Calculated properties

A Zr atom (in C6H18N3O3Zr; bonded to 3 N, and to 2 O of the surface) of the adsorbed product of the step O-Zr(NMe2)3* + O3 → O-Zr(NMe2)2(NMeCH2-OOOH)* (earlier: Zr(NMe2)4 binds at O-H and loses NMe2 as HNMe2) on hydroxylated monoclinic ZrO2(-111), with 4.5 bridging OH per nm² (coverage 0.75 per nm²) was studied in PBEsol ΔSCF on r²SCAN+rVV10 geometries (remark: its lab check passed, but had no case like this; its calibration, in a metal, may not carry over; the product may have lower forms; less sure for a transition metal in a compound), where its Zr 3d5/2 binding energy (referenced to the vacuum level of the adsorbate-free surface, calibrated to one measured line) equals 185.12 eV.